Computed values

compound, symmetry, system, experiment, theory, ΔHf [eV/atom]
barium hafnium tin oxide (Ba2HfSnO6), "Fm-3m, no. 225", -, -, HSEsol, -2.98
Na2Mn5O10, C2/m, -, -, r2SCAN+U, -1.96
ZrFeCo4, F-43m, -, -, r²SCAN, -0.15
Mn3Cu3As2N, P-62m, -, -, r²SCAN, -0.04
thallium copper telluride (TlCuTe), "P4/nmm, no. 129", -, -, r²SCAN, -0.17
cesium rubidium cerium chloride (Cs2RbCeCl6), "Fm-3m, no. 225", -, -, r²SCAN, -2.44
lithium magnesium manganese oxide (LiMgMn2O4), "C2/c, no. 15", -, -, PBE+U, -2.26
C2LiO6Sc, "R-3, no. 148", -, -, HSE06, -2.19
intermetallic YPd6In, "P4/mmm, no. 123", -, -, PBE, -0.61
ordered Rb0.2Li0.8F, "Cmmm, no. 65", -, -, r2SCAN0, -3.14
CaF6Si, "Cmc21, no. 36", -, CaF6Si (tetragonal): formation enthalpy -2824 kJ/mol (298.15 K), r²SCAN, -3.73
barium yttrium hydride (BaY2H7), "I4/mmm, no. 139", -, -, r²SCAN, -0.68
CaCrO4Si, "F222, no. 22", -, -, r2SCAN+rVV10, -2.81
calcium aluminum oxide (CaAl2O4), "Fd-3m, no. 227", -, CaAl2O4 (orthorhombic): formation enthalpy -2326 kJ/mol, r²SCAN, -3.18
bismuth telluride (Bi2Te), "P-3m1, no. 164", -, -, PBE, -0.13
Ba2C5N10Tb2, "Cmcm, no. 63", -, -, r2SCAN+rVV10, -0.92
LiNbB3, R-3m, -, -, r²SCAN, -0.58
rubidium magnesium arsenide (RbMgAs), "P-6m2, no. 187", -, -, r2SCAN+rVV10, -0.67
MnP-type AsCr, -, -, -, PBE, -0.20
yttrium iron antimonide (Y6FeSb2), "P-62m, no. 189", -, -, PBE, -0.58
titanium niobium carbide (TiNbC), "Cmmm, no. 65", -, -, r²SCAN, -0.65
calcium osmium nitride (Ca5Os2N6), "I4/mmm, no. 139", -, -, PBE, -0.54
ordered Mg0.5Zn0.5BeSe2, "Pm, no. 6", -, -, r2SCANh, -1.04
calcium bismuth nitride (Ca3BiN), "P63/mmc, no. 194", no spin, -, PBE, -0.98
iron titanium oxide (FeTiO3), "P1, no. 1", -, "FeTiO3 (ilmenite, R-3): formation enthalpy -1231.9 kJ/mol, or -2.5537 eV/atom (298.15 K)", r2SCAN+U, -2.55
lithium lanthanum sulfide (LiLaS2), "Pna21, no. 33", -, -, r²SCAN, -2.08
aluminum fluoride (AlF3), "Cmmm, no. 65", -, "AlF3 (hexagonal, R-3c): formation enthalpy -1510.4 kJ/mol (298 K)", r²SCAN, -3.80
tin oxide (SnO), "P21/c, no. 14", -, SnO (P4/nmm): formation enthalpy -285.8 kJ/mol (298 K), optB86b-vdW, -1.38
potassium strontium mercury antimonide (KSrHgSb), "F-43m, no. 216", -, -, r2SCAN+rVV10, -0.77
MgZn2P2, R3m, -, -, r2SCAN+rVV10, -0.44
spinel MnS4Sc2, -, -, -, r²SCAN, -1.90
sodium cobalt oxide (Na2CoO3), "Cmc21, no. 36", -, -, r2SCAN+U, -1.38